Calculated properties

Compound & Space group & System & Functional & Remark & Result \\
\hline
ordered Cd$_{0.5}$Hg$_{0.5}$As$_{2}$ & P222$_{1}$, orthorhombic & (2+2) SL & r2SCAN & doubtful & electronic density of states near the Fermi level (within about 0.4 eV) 0.110 states/eV per atom \\
ZrSi2CGe2 & Imm2 & - & PBE & - & bulk modulus 91 GPa \\
WSSe & - & sheet & PBE+D3(BJ) & - & calculated E$_{g}$ 1.79 eV \\
ordered W$_{0.5}$Mo$_{0.5}$STe & P3m1, trigonal & - & PBE+D3(BJ) & - & maximum zone-centre phonon frequency ω$_{max}$ of the modelled cell 414.0 1/cm \\
ordered In$_{0.5}$Ga$_{0.5}$Se$_{0.5}$Te$_{0.5}$ & - & sheet & PBE+D3(BJ) & doubtful & valence band maximum below the vacuum level 4.88 eV \\
HfWC & P3m1, trigonal & - & r2SCAN & - & electronic density of states near the Fermi level (within about 0.4 eV) 0.328 states/eV per atom \\
HfTiCO & R3m & - & LAK & doubtful: it includes the strain energy of another functional's geometry & enthalpy of formation -1.88 eV/atom \\
ZnCdTe2 & P-4m2 & - & rSCAN & - & electron effective mass m* 0.10 m0 \\